Within ωB97X-D3(BJ), the ligand-exchange pathway from SiHBr3 + AlH3 to SiH2Br2 + AlH2Br in the gas phase is found to have a length of the newly formed Si–H bond in the first product of 1.47 Å, a first-product Mayer bond order for the newly created Si–H bond of 0.95, a q_Si (Hirshfeld, product 1) of 0.30 e, an Al-Br distance (new bond, second product) of 2.25 Å, an Al-Br Mayer BO (bond formed, product 2) of 1.18 and a charge on the aluminum centre in the second product by Hirshfeld partitioning of 0.49 e.
the first transition state in the aqueous cleavage of the Si-H bond of Si(SiH3)2(OH)-H (a cluster model of silicon) by water (helped by NH3) (3 further explicit waters, etchant at 1 mol/L, associative path; at this point: Si-O forms and H transfer) was studied in B3LYP-D4/C-PCM, where its interatomic distance r(Si-H) for the bond to the departing group equals 1.477 Å, its magnitude of the imaginary wavenumber equals 905 cm^-1, its Si-O distance (forming bond) equals 2.354 Å and its angle θ between the incipient bond and the bond to the leaving group (LG) equals 76 degrees.
Within ωB97X-D3(BJ), the vapor-phase conversion of RhCl(CO) into RhH(SiCl3)Cl(CO) via SiHCl3 oxidative addition is found to have a Si–H distance in the product (broken bond) of 2.53 Å, a Mayer bond order of the broken Si-H bond in the product of 0.06, a product Rh-Si bond length (bond formed by the reaction) of 2.24 Å, a BO_Mayer(Rh–Si) of the new bond in the product of 1.08, a product Rh-H bond length (bond formed by the reaction) of 1.51 Å and a BO_Mayer(Rh–H) of the new bond in the product of 0.92.
the ligand-exchange pathway from Si(CH3)4 + GeH4 to SiH(CH3)3 + GeH3CH3 in the gas phase was studied in ωB97X-D3(BJ), where its length of the newly formed Si–H bond in the first product equals 1.49 Å, its first-product Mayer bond order for the newly created Si–H bond equals 0.94, its q_Si (Hirshfeld, product 1) equals 0.36 e, its Ge-C distance (new bond, second product) equals 1.95 Å, its Ge-C Mayer BO (bond formed, product 2) equals 1.06 and its charge on the germanium centre in the second product by Hirshfeld partitioning equals 0.28 e.